Calculated properties

A top Hf atom (originally bonded to 4 O and 3 Cl) carrying 3 CH3 (the surface has 3 Cl fewer) on Cl-terminated m-HfO2(-111) (9.2 Cl nm⁻²) (cell area 1.31 nm²) was studied in r2SCAN+rVV10 (remark: includes the strain of a crowded layer), where its Bader atomic charge of Hf equals 2.39 e, its total ligand charge by Bader partitioning equals -1.63 e, its outward displacement of the Hf atom equals 2.63 Å, its minimum bond length of the Hf atom to the surface equals 2.12 Å and its remaining surface coordination of the Hf atom, ligands excluded equals 1.